Computed values

| formula | space group | system | method | remark | result | expt. |
|---|---|---|---|---|---|---|
| TiAlSe | P4/nmm, no. 129 | - | DFT (PBEsol) | - | density 5.010 g/cm³; mean distance to the nearest neighbour 2.606 Å; lattice constant a 3.579 Å; lattice constant c 7.961 Å; mean distance from the Ti site to its 9 nearest neighbours 2.745 Å | - |
| WSeTe | C2/m, no. 12 | under biaxial strain of -2% in the (100) plane | r2SCAN+D3(BJ) | without LO-TO splitting | top optical phonon 299 cm-1 | - |
| Li2LaGaO4 | I-42m | - | r2SCAN+D3(BJ)-ATM | - | static permittivity 13.8 | - |
| AgIn<sub>2</sub>NiBi<sub>2</sub> | F222, no. 22 | - | r2SCAN+rVV10 | - | volume 22.2 Å³/atom | - |
| TiIrPtCo | Pmmm, no. 47 | - | DFT (PBEsol) | - | lowest optical phonon at the zone centre (negative if imaginary) 120.0 cm⁻¹ | - |
| ZrNbSn | I4/mmm, no. 139 | - | MACE-MPA-0 (machine-learned potential) | - | shear modulus (Hill average) 52.37 GPa; Young's modulus (Hill average) 139.4 GPa; elastic constant C11 162.9 GPa; elastic constant C12 128.9 GPa; elastic constant C13 106.1 GPa; elastic constant C33 236.2 GPa | - |
| CrTiSiC<sub>3</sub> | P3m1, no. 156 | lattice parameters set to WTiSiC<sub>3</sub> values | DFT (PBEsol) | - | density of states within about 0.2 eV of the Fermi level 0.410 states/eV per atom; spin polarisation near the Fermi level 11.64 %; largest spin moment on one atom 1.522 μB | - |
| nickel disilicide | Fm-3m, no. 225 | under biaxial strain of -2.25% in the (110) plane | DFT (r2SCAN) | - | phonon-limited resistivity at 300 K 11.2 μΩ cm | unstrained NiSi2 (Fm-3m): resistivity = 50 μΩ cm |
| PtAu<sub>2</sub>Zn<sub>3</sub> | P4/mmm, no. 123 | - | DFT (r2SCAN) | without LO-TO splitting | top optical phonon 189 cm-1 | - |
| ordered ZnSe<sub>0.25</sub>Te<sub>0.75</sub> | Pmm2, no. 25 | - | N12 | doubtful | static permittivity 11.2 | - |
| PbCdSn<sub>2</sub>Se<sub>4</sub> | C2/m, no. 12 | under biaxial strain of +1.5% in the (010) plane | PET-OMat-S (machine-learned potential) | without LO-TO splitting | top optical phonon 141 cm-1 | - |
| lanthanum indate | P6<sub>3</sub>/mmc, no. 194 | - | optB88-vdW | - | theoretical smallest direct gap 2.454 eV | - |